Computed values

Crystal	Symmetry	System	Theory	Work function [eV]
ZrTiSn(1 0 0)	I4/mmm, tetragonal	thickness t = 7.9 Å	LDA	3.73